Calculated properties

We ran PBEsol on Taᵢ in 3C-carborundum (F-43m) (charge state +3) (remark: from a small supercell, whose images affect the defect strongly; rough, as a distortion around the defect is nearly unstable) and found that its Ta–C stretching force constant for the nearest C atom is 28.6 eV/Å², its Ta–Si stretching force constant for the 2 nearest Si neighbors is 20.4 eV/Å², its Ta–C stretching force constant for the 2nd to 5th nearest C atoms is 6.4 eV/Å² and its Ta–Si bond-stretching force constant k (3rd–4th closest Si atoms) is 10.3 eV/Å².